First-principles data

Task: estimate the RPBE//rev-vdW-DF2 result for the step HCOOH* → HCO* + OH* on the (321) surface of molybdenum precovered with 2.4 (Cp) per nm² (1.67 nm² cell) (remark: the layer has a lower arrangement that the search missed).
Answer: activation barrier from the adsorbed reactant 0.02 eV